Compound & Symmetry & Case & Theory & Remark & Result \\
\hline
monoclinic SnGe$_8$C & No. 8 & - & MACE-MPA-0 (machine-learned potential) & - & bulk modulus B 66 GPa \\
cubic Ba$_4$SrSn$_3$O$_{12}$ & No. 229 & neutral H$_{\mathrm{i}}$, 40-atom cell & r2SCAN & - & DOS near E$_F$ (about ±0.4 eV) 0.723 states/eV per atom \\
BaMgBiF & P4/nmm & S substituting for F, 1 in 8 & r2SCAN & - & maximum spin magnetic moment on a single atom 0.108 Bohr magnetons \\
tetragonal ZrSc$_2$Sn & No. 123 & - & rMS-RPBEl & - & volume 22.7 Å³/atom \\
Li2InAlSe4 & I-42m & neutral Al-on-Li antisite, 40-atom cell, from the pure elements & r²SCAN+D3(BJ) & doubtful: it includes the strain energy of another functional's geometry & defect formation energy 3.16 eV \\
Cs2NaCrF6 & Fm-3m & (110) surface, 12.2 Å film & PBEsol & - & electron affinity 2.58 eV \\
tetragonal Ag$_2$GaBS$_4$(100) & No. 82 & 5.5 Å film & HISS & - & electron affinity 3.20 eV \\
rhombohedral BaSr$_2$Mg$_2$In$_2$(11$\bar{2}$0) & No. 166 & 5.2 Å film & AM05 & doubtful: it includes the strain energy of another functional's geometry & γ$_{surf}$ 0.61 J/m² \\
monoclinic CaGeO$_3$ & No. 15 & - & HSE06 & - & shortest interatomic distance d$_{min}$ 1.703 Å \\
MgAu8Ga2 & C2/m & - & PET-OMat-S (machine-learned potential) & - & Hill-averaged shear modulus G$_H$ 17.22 GPa; Hill-averaged Young's modulus 48.89 GPa; Poisson's ratio (Hill) 0.420; longitudinal sound velocity v$_l$ (polycrystalline) 2.900 km s⁻¹; v$_t$ (polycrystal) 1.078 km s⁻¹; Debye temperature from elastic constants 139.7 K \\
orthorhombic Sn$_2$SbSe$_4$(100) & No. 43 & 10.4 Å film & r2SCAN & - & nearest-neighbor distance averaged over all atoms 2.669 Å; height difference between the highest and lowest nuclei in the film 9.501 Å; shortest interatomic distance d$_{min}$ 2.592 Å \\
tetragonal Hf$_4$ZrCu & No. 123 & - & r2SCAN & - & volume 20.6 Å³/atom \\